Formula	Space group	System	Theory	Maximum directional κ_lat at T = 300 K from the phonon BTE with PBEsol force constants [W m⁻¹ K⁻¹]	Directionally averaged isotopically pure lattice thermal conductivity κ_lat at 300 K from the Boltzmann transport equation with the PBEsol functional [W m⁻¹ K⁻¹]	4ph share of the total scattering rate of heat-carrying phonons in a PBEsol phonon BTE calculation at 300 K [%]	Λ50 (PBEsol phonon BTE, 300 K) [nm]	Phonon thermal conductivity in the a direction at 300 K from the BTE with PBEsol force constants [W m⁻¹ K⁻¹]	κph,b (300 K, PBEsol BTE) [W m⁻¹ K⁻¹]
Al2SiTe	#122	temperature: 300	DFT (PBEsol)	14.26	14.00	11.4	212.1	14.26	14.26